DFT results

With PET-OMat-S (machine-learned potential), we obtain for Hf$_\text{Sc}$ in orthorhombic scandium indium aluminum nitride Sc$_{2}$InAlN$_{4}$ in Cmmm (1 in every 8 substituted) a ΔE$_{sub}$ of -0.1 eV.